Calculated properties

With LDA (VWN), we obtain for WIrTiAl (F-43m, cubic) (at the lattice parameters of NbIrTiAl) a net magnetization of 0.00 Bohr magnetons per atom.